Calculated properties

CH3C(CH2)N adsorbed on Al/Cu-terminated η2-CuAl(001) (axes b < c < a)
functional: rev-vdW-DF2
remark: this method missed its lab check
formation energy (against CH4(g), NH3(g) and H2(g)): 1.75 eV

Cl diffusion along the Σ5 (001) twist grain boundary in fcc Cu
functional: RPBE
remark: the same calculation in r2SCAN missed its lab check
energy of the substitutional Cl above the most stable state of Cl there: 0.06 eV
energy of the pair of substitutional Cl and a vacancy on Cu sites above the most stable state of Cl there: 0.00 eV
energy of the Cl interstitial or interstitialcy above the most stable state of Cl there: 0.59 eV

CH(SiH)CHCHCHCH ring adsorbed on the silicon-terminated (210) face of HfSi (axes ordered b < c < a)
functional: r2SCAN+rVV10//rev-vdW-DF2
remark: the same calculation in rev-vdW-DF2 missed its lab check
formation energy (against SiH4(g), CH4(g) and H2(g)): 5.38 eV

a-InGaO (In:Ga = 1:5), Ga atom (bonded to 5 O at 1.86 to 2.13 Å), quenched, defect-free, sample ID 7
functional: r2SCAN meta-GGA
remark: such values missed their lab check; a learned potential made the glass; the sign means little, as η is near 1
quadrupole coupling C_Q of ⁷¹Ga: -13.9 MHz
field-gradient asymmetry η: 0.91

MoSi2 thermal ALD using Mo(CO)6 as the first precursor and SiH3N(CH3)2 as the second, on the Mo/Si-terminated tetragonal MoSi2(110) substrate, doses: 10 Pa for 2 s then 100 Pa for 10 s, with 5 s purges
functional: a mean-field microkinetic model on r2SCAN+rVV10//rev-vdW-DF2 (worse than guessing on published processes)
remark: this model missed its lab check; growth from the precursor alone may be false; the model has no sink for the precursor's carbon, so any that stays limits growth; saturation is unsure, as dense layers rebuild the surface; no growth of MoSi2, with solid C favoured; that may be false, as this functional puts deposition too far uphill
net Mo growth per cycle (200 °C): 0.00 atoms/nm²
net Si growth per cycle (200 °C): 0.00 atoms/nm²
net Mo growth per cycle (300 °C): 0.00 atoms/nm²
net Si growth per cycle (300 °C): 0.00 atoms/nm²

Al(CH3CH(CH2)CH3)3 adsorbed on Al/Ni-terminated NiAl(110) precovered with 1.8 PF3 per nm², 1.64 nm² cell
functional: r2SCAN+rVV10//rev-vdW-DF2
remark: the same calculation in rev-vdW-DF2 missed its lab check on clean surfaces; an adsorbed state may be short-lived
adsorption energy (negative if bound): -1.59 eV

interstitial O near the interface of amorphous HfO2 on monolayer MoS2, 3.7 Å into the amorphous HfO2 from interface 2, bonded to 1 Hf + 1 O at charge +1, bonded to 3 Hf at charge -2
functional: r2SCAN+rVV10
remark: one site in one model; the defect moves or rebonds away from this site; not converged with the cell's size; its depth differs with its charge; the same calculation in HSE06 missed its lab check
effective correlation energy U (charge 0): 2.04 eV
effective correlation energy U (charge -1): -0.97 eV

4H-SiC (P6_3mc), Mn replacing C, 4H, C(k) site, charge state +1, 2 unpaired electrons, off-center Mn resembling an interstitial-vacancy pair, free-carrier scattering neglected, defect concentration 1×10²⁰ cm⁻³, directionally averaged
functional: HSE06 (partly with r2SCAN force constants) + T-matrix and Boltzmann transport
remark: the same calculation in r2SCAN missed its lab check on dopants that give free carriers; the defect's scattering is probably a little low; leaves out scattering by the defect's spin or reorientation; from a small supercell, whose images affect the defect strongly
lattice thermal conductivity at 200 K: 266 W/(m K)
lattice thermal conductivity at 400 K: 120 W/(m K)
lattice thermal conductivity at 600 K: 83.3 W/(m K)

amorphous InGaZnO_x (In/Ga/Zn molar ratio 3/1/1), O atom (bonded to 2 In and 1 Zn; to 2 In, 1 Ga and 1 Zn without the defect; 2.67 Å from the defect) at an O vacancy holding two H (charge +2; as one H on metal and a hydroxyl; the missing O was bonded to 2 In and 1 Ga; nearest metals Ga at 1.7 Å, In at 2.3 Å, In at 2.9 Å, In at 3.3 Å and Zn at 3.4 Å)
functional: r2SCAN meta-GGA
remark: such values missed their lab check; a learned potential made the glass; includes a lasting rearrangement of the glass
quadrupole coupling C_Q of ¹⁷O: 3.89 MHz
field-gradient asymmetry η: 0.46

polar orthorhombic (Pca21) Hf0.25Zr0.75O2 with Sc on 6.25% of the cation sites and compensating vacancies on 1.56% of the O sites, 0 GPa, one Zr23Hf7Sc2O63 quasirandom supercell, lowest of the unconstrained ferroelectric switching paths found, 32 formula units
functional: HSE06 on r2SCAN+rVV10 geometries
remark: not checked against measurements; its saddle is one of uniform reversal
switching barrier: 32.6 meV per formula unit

a-GaZnO (Ga:Zn = 5:1), Ga atom (bonded to 4 O; to 5 O without the defect; 3.89 Å from the defect) at an O vacancy (charge 0; the missing O was bonded to 2 Ga and 1 Zn; nearest metals Zn at 1.6 Å, Ga at 1.7 Å, Ga at 1.7 Å, Ga at 3.2 Å and Ga at 3.7 Å)
functional: LAK on r2SCAN geometries
remark: such values missed their lab check; a learned potential made the glass
quadrupole coupling C_Q of ⁷¹Ga: -20.9 MHz

F adatom on Rh(111)
functional: GGA-PBEsol
remark: the same calculation in r2SCAN+rVV10 missed its lab check on barriers
hopping diffusion barrier in the easiest direction: 0.156 eV

C (Fd-3m), N on C's site next to N on C's site, charge +1, spin 1/2, about D3d symmetry
functional: HSE06 hybrid DFT
net spin on all the C atoms: 0.14 electrons
net spin on all the N atoms: 0.86 electrons

palladium (Pd) (Fm-3m), He_i migration
functional: PBEsol + harmonic transition-state theory on rescaled r2SCAN geometries and vibrations
remark: not checked against measurements; run without spin, though r2SCAN would give the crystal moments; rough, as the barrier is comparable to kT; most of the impurity would be trapped at vacancies, so a measured diffusivity would be lower
log10 of the diffusivity in m²/s (100 °C): -8.1
log10 of the diffusivity in m²/s (400 °C): -8.0
log10 of the diffusivity in m²/s (800 °C): -8.0
activation energy of diffusion (Arrhenius slope at 400 °C): 0.00 eV
log10 of the diffusion prefactor D0 in m²/s (400 °C): -8.0

organosilicate glass (SiCOH) with one methyl group to each Si (modelled as Si22C22O33H66), reaction Si-O + CH3OH → Si-OCH3 + H-O of one molecule with one Si-O bond, at one 1.64 Å bond picked for a low transition state, with the attacked Si bonded to 3 O and 1 C, and the leaving O to 2 Si at an angle of 127° to the bond
functional: r2SCAN+rVV10
remark: the glass is a bond-switching model
zero-point correction to the energy of the molecule beside the bond before it reacts (relative to the free gas and the empty glass): 0.04 eV
zero-point correction to the transition-state energy (relative to the free gas and the empty glass): -0.02 eV
zero-point correction to the reaction energy (from the free gas and the empty glass): 0.05 eV

uncovered Mo(110) substrate, one impact of a neutral 5 eV Cl atom, 0° off-normal, 0 K slab, initial line of flight 0.87 Å from Mo in the top layer and 0.84 Å from Mo at z = 2.1 Å, depth z positive into the slab from the outermost host atom
functional: r2SCAN molecular dynamics
remark: one trajectory, not a mean
kinetic energy of the slab (at 1.3 fs): 0.00 eV
kinetic energy of the slab (at 11.1 fs): 0.01 eV
kinetic energy of the slab (at 20.4 fs): 0.03 eV
kinetic energy of the slab (at 32.3 fs): 0.78 eV
kinetic energy of the slab (at 46.8 fs): 3.74 eV
kinetic energy of the slab (at 59.9 fs): 2.50 eV

hexagonal La2O3 (P-3m1), Si on La's site next to Y on La's site, charge +1, atom: O with 1 Si at 1.68 Å, 1 Y at 2.28 Å and 2 La at 2.46 to 2.47 Å, 1.7 Å from the defect
functional: r2SCAN meta-GGA
Bader charge of O (ground state): -1.55 e
change in the Bader charge of O (from the perfect crystal): -0.19 e

the gas-phase dissociative electron attachment e⁻ + Cu(acac)(C2Me2) → Cu(C2Me2) + acac⁻, C2Me2: 2-butyne, acac: acetylacetonato
functional: PBE0-D3(BJ)//ωB97X-D3(BJ)
remark: not checked against measurements
thermochemical threshold energy at 0 K: 1.80 eV

hydroxylated α-cristobalite SiO2(101) (single silanols, 4.9 OH/nm²), band of the Si-O stretch of OH bonded to Si (mixed with the bend of OH bonded to Si; motion of the slab's own bonds; the lower in wavenumber of 2 such; one mode per cell) at the reacting site after the step O-SiMe3* + AlMe3 → O-AlMe2* + SiMe4 (earlier: SiMe3(NMe2) binds at O-H and loses NMe2 as HNMe2), cell area 1.6 nm²
functional: GGA-PBEsol
remark: not checked against measurements; the product may have lower forms; rough, from few k-points
infrared intensity (per cell, summed over both in-plane directions): 62 km/mol

Al2O3-covered, arsenic-terminated In0.5Ga0.5As(001), O atom (bonded to 3 Al at 1.76 to 1.87 Å; 3.2 Å from the defect's centre; 5.0 Å into the amorphous Al2O3 from the interface) at an O vacancy (charge 0; 2.8 Å into the amorphous Al2O3 from the interface) in a stack
functional: r2SCAN ΔSCF on HSE06 geometries
remark: atoms' shifts narrowly missed their lab check; one small model of the interface; the alloy is an ordered stand-in; not converged with the cell's size
core-level O 1s binding-energy shift (relative to the mean line inside the amorphous Al2O3 without the defect): -0.48 eV

gaseous RhH(chd), name: (1,3-cyclohexadiene)hydridorhodium
functional: G0W0@ωB97X-D3(BJ)//ωB97X-D3(BJ)
remark: not checked against measurements
binding energy of occupied level 7 (counted from the highest, with levels of like energy grouped): 12.2 eV
binding energy of occupied level 8 (counted from the highest, with levels of like energy grouped): 12.4 eV
binding energy of occupied level 9 (counted from the highest, with levels of like energy grouped): 13.1 eV
binding energy of occupied level 10 (counted from the highest, with levels of like energy grouped): 14.3 eV
binding energy of occupied level 11 (counted from the highest, with levels of like energy grouped): 14.6 eV
binding energy of occupied level 12 (counted from the highest, with levels of like energy grouped): 15.7 eV

bare TiN(100), ordered monolayer of the phosphonic acid C11H26NO3P (R-PO(OH)2 → RPO3H* + ½ H2, R = 11-aminoundecyl)
functional: optB88-vdW on rev-vdW-DF2 geometries
remark: this kind of calculation missed its lab check
packing density with the lowest energy per molecule (out of 3.2, 3.74 and 4.48): 4.48 molecules/nm²

gallium nitride (GaN), Be_i–Be_Ga complex, Cs-symmetric defect, net charge +1
functional: PBEsol at r2SCAN's lattice
bond length Be-N (the shortest at the defect): 1.597 Å
bond length Be-N (the 2nd shortest at the defect): 1.690 Å

subsurface interstitial S under the Ni-terminated δ-Ni2Si(100) surface, axes b < a < c, 1.9 S atoms/nm², most stable site up to 2.15 Å deep
functional: r2SCAN+rVV10 on rescaled rev-vdW-DF2 geometries
remark: the same calculation in rev-vdW-DF2 missed its lab check on pure metals; the clean slab may be magnetic; a host atom moved far off its site
absorption energy (S taken from gaseous H2S minus H2, negative if exothermic): 1.12 eV